crystal; space group; system; functional; remark; result
monoclinic SnPb5S4Se2; P2/m; neutral missing Se atom (site 1 of 2), vs. pure elements, 24 atoms/cell; PBEsol; -; formation energy E_f 2.01 eV
cubic Rb2CdHgF6; Fm-3m; -; TPSS; -; electron effective mass 0.43 m_0
cubic SrF2; Fm-3m; S-for-F substitution, site fraction 1/16; LDA; doubtful: it includes the strain energy of another functional's geometry; substitution energy 7.54 eV
monoclinic ordered Zr0.25Ti0.75O2; Cm; neutral Li interstitial defect, vs. pure elements, 36 atoms/cell; MACE-MPA-0+D3(BJ) (machine-learned potential); -; formation energy E_f -1.87 eV